Calculated properties

[r2SCAN on r2SCAN+rVV10 geometries] bare a-InGaZnO4, Cl atom (bonded to Si, and to Zn of the surface) of intact adsorbed SiMe3Cl, surface concentration Γ = 0.86 nm⁻² (remark: one small patch, and a learned potential made the glass; at best metastable, as a reacted form is lower): Bader charge of Cl (ground state) = -0.72 e, Bader charge of Cl (with the core hole, counting its charge) = -0.01 e, adsorbate's gain of Bader electrons with the core hole (which overstates the charge transfer) = 0.15
[r2SCAN on r2SCAN+rVV10 geometries] hydroxylated wurtzite ZnO(0001) (5.6 bridging OH/nm²), Cl atom (bonded to Zn of the surface) of reacted AlMe2Cl (split into C2H6Al (on O) and Cl (on Zn)), surface concentration Γ = 0.92 nm⁻² (remark: the slab has an unscreened polarization field; other products may be lower): Bader charge of Cl (ground state) = -0.69 e, Bader charge of Cl (with the core hole, counting its charge) = 0.01 e, adsorbate's gain of Bader electrons with the core hole (which overstates the charge transfer) = 0.26
[r2SCAN on r2SCAN+rVV10 geometries] amorphous SiO2 with 4.1 OH groups/nm², Cl atom (in Cl2Si; bonded to Si; one of 2 alike) of the adsorbed product of the step O-H* + O-SiCl3* → (O)2SiCl2* + HCl (earlier: SiCl4 binds at O-H and loses Cl as HCl), surface concentration Γ = 0.69 nm⁻² (remark: one small patch, and a learned potential made the glass; the surface is metastable, as it has a lower form; the product may have lower forms): Bader charge of Cl (ground state) = -0.73 e, Bader charge of Cl (with the core hole, counting its charge) = 0.06 e, adsorbate's gain of Bader electrons with the core hole (which overstates the charge transfer) = 0.15, range of the initial-state Cl 2p3/2 shifts over the like atoms (highest less lowest) = 0.32 eV
[r2SCAN on r2SCAN+rVV10 geometries] clean RuAl(110), Cl atom (bonded to P; one of 2 alike) of intact adsorbed PCl3, surface concentration Γ = 1.00 nm⁻² (remark: at best metastable, as a reacted form is lower): Bader charge of Cl (ground state) = -0.54 e, Bader charge of Cl (with the core hole, counting its charge) = 0.03 e, adsorbate's gain of Bader electrons with the core hole (which overstates the charge transfer) = 0.73
[r2SCAN on r2SCAN+rVV10 geometries] bare W(110), Cl atom (bonded to 3 W of the surface) of reacted AlMe2Cl (split into C2H6Al (on W) and Cl (on W)), coverage 0.88 per nm² (remark: other products may be lower): Bader charge of Cl (ground state) = -0.65 e, Bader charge of Cl (with the core hole, counting its charge) = -0.14 e, adsorbate's gain of Bader electrons with the core hole (which overstates the charge transfer) = 0.54
[r2SCAN on r2SCAN+rVV10 geometries] gaseous dichlorobis(cyclopentadienyl)zirconium (ZrCp2Cl2), Cl atom (bonded to Zr; one of 2 alike), in the isolated-molecule limit: Bader charge of Cl (ground state) = -0.66 e, Bader charge of Cl (with the core hole, counting its charge) = 0.05 e
[RPBE] Ni (space group Fm-3m), Cl–vacancy complex, ferromagnetic phase, 12 Ni in the first coordination shell of Cl: Bader charge of Cl = -0.53 e, Bader volume of Cl = 14.3 Å³, magnetic moment of Cl = 0.07 μB, change in total magnetic moment from the perfect crystal = -1.0 μB
[r2SCAN on r2SCAN+rVV10 geometries] aminated m-HfO2(001) with 3.8 bridging NH2/nm² and 3.8 bridging OH/nm², Cl atom (in Cl3Hf; bonded to Hf; accepting an H bond from N; one of 2 alike) of the adsorbed product of the step N-H* + HfCl4 → N-HfCl3* + HCl, surface concentration Γ = 0.95 nm⁻² (remark: the surface is metastable, as it has a lower form; the product may have lower forms): Bader charge of Cl (ground state) = -0.67 e, Bader charge of Cl (with the core hole, counting its charge) = 0.07 e, adsorbate's gain of Bader electrons with the core hole (which overstates the charge transfer) = 0.20, range of the initial-state Cl 2p3/2 shifts over the like atoms (highest less lowest) = 0.27 eV